DFT results

SrCrMn2F8 (Cmmm), (100) surface, 10.5 Å film
functional: hybrid DFT (HSE06)
remark: not the ground state
electron affinity (EA): 2.73 eV

MgLa9Sn2 (#123)
functional: r2SCAN-L
remark: doubtful: the average over energy may be far from the value at the Fermi level itself, and can even change the other way
electronic density of states near the Fermi level (within about 0.4 eV): 1.318 states/eV per atom

Mg3VRh4 (#123), (110) face, t_film = 8.6 Å
functional: DFT (PBEsol)
surface formation energy: 1.86 J m-2

AuInTe2 (I-42m), (001) surface, 6.9 Å film
functional: hybrid DFT (HSE06)
electron affinity (EA): 3.85 eV

CsCl-type TiRu, silver substitutional on titanium, 1/16 substitution
functional: MS-PBEl
remark: doubtful: it includes the strain energy of another functional's geometry
substitutional energy: 3.01 eV

ZrP2O7 (Pnnm)
functional: HSE03
calculated smallest direct gap: 5.780 eV

HfNbMnCo (#216), (110) face, t_film = 8.7 Å
functional: DFT (r2SCAN)
electronic density of states near the Fermi level (within about 0.2 eV): 0.689 states/eV per atom
spin polarization ratio near the Fermi energy: -1.00 %
max. atomic spin moment ms: 3.686 μ_B

Sn3Si5Ge8 (R3m)
functional: DFT (PBEsol)
heat of formation: 0.07 eV/atom

Ni3Sn-type Ni3In
functional: DFT (LDA)
electronic density of states near the Fermi level (within about 0.2 eV): 1.259 states/eV per atom
spin polarization ratio near the Fermi energy: -24.54 %
max. atomic spin moment ms: 0.132 μ_B

Ba5Ag (#123), (110) face, t_film = 11.7 Å
functional: DFT (r2SCAN)
electronic density of states near the Fermi level (within about 0.2 eV): 1.368 states/eV per atom

Ba3Ti2S7 (#139), neutral titanium vacancy, 24-atom supercell, elemental reference states
functional: r2SCAN+SOC
remark: doubtful: it includes the strain energy of another functional's geometry
ΔEf: 8.17 eV

D019 Ti3In (#194), silicon substitutional on indium, 1/6 substitution
functional: DFT (r2SCAN)
substitutional energy: -1.06 eV

21R-carborundum (#160), bromine substitutional on carbon (site 1 of 7), 14.3% Br substitution
functional: DFT (LDA)
calculated E_LUMO − E_HOMO: 0.000 eV

RbPS3 (Immm), neutral P vacancy, 40-atom cell
functional: DFT (PBEsol)
total magnetization of the cell: 1 μ_B
max. atomic spin moment ms: 0.193 μ_B

YSc4In3N8 (Pm), neutral Y-on-In antisite (site 2 of 3), 32-atom cell
functional: ωB97X
calculated widest DOS gap near the Fermi level EF: 6.817 eV
calculated E_LUMO − E_HOMO: 6.817 eV

CaAuZn2Ga (#42)
functional: PET-MAD-S 1.6 (machine-learned potential)
Voigt–Reuss–Hill shear modulus: 17.92 GPa
E_Hill: 49.62 GPa
Poisson's ratio from the Hill-averaged bulk and shear moduli: 0.385
vL (polycrystal): 3.583 km s⁻¹
polycrystalline transverse sound velocity: 1.551 km s⁻¹
ΘD (elastic): 193.8 K

Al2B2P3As (#156), (11-20) face, t_film = 3.5 Å
functional: PBEsol+D3
remark: doubtful: it includes the strain energy of another functional's geometry
surface formation energy: 0.65 J m-2

Au3InGaSb (P21/m), (100) surface, 7.7 Å film
functional: DFT (r2SCAN)
remark: doubtful
work function φ: 4.39 eV

Fe4RhNi3 (#51), iridium substitutional on rhodium, 1/4 substitution
functional: DFT (r2SCAN)
remark: doubtful: the cells may differ in a second way, such as a distortion that only some of them made, so their differences needn't come from the stated change
mean dopant–neighbour distance over the 12 closest atoms: 2.576 Å

MgZr4Cu (#123), gold substitutional on magnesium, 1/4 substitution
functional: DFT (PBEsol)
electronic density of states near the Fermi level (within about 0.4 eV): 0.850 states/eV per atom

Sc2PdGa3 (#194), (10-10) face, t_film = 9.1 Å
functional: DFT (r2SCAN)
surface formation energy: 1.22 J m-2

Mg3Bi2 (trimagnesium dibismuthide) (#167), (0001) face, t_film = 17.2 Å
functional: hybrid DFT (HSE06)
ionization potential (IP): 5.34 eV

MnFe4Pt4Ni (P4mm)
functional: hybrid DFT (HSE06)
remark: not the ground state; doubtful: the cell isn't fully relaxed
electronic density of states near the Fermi level (within about 0.4 eV): 0.358 states/eV per atom
spin polarization ratio near the Fermi energy: -42.89 %
max. atomic spin moment ms: 4.194 μ_B

ZrNi2Sn (#225), (110) face, t_film = 4.4 Å
functional: SevenNet-l3i5 (machine-learned potential)
surface formation energy: 1.11 J m-2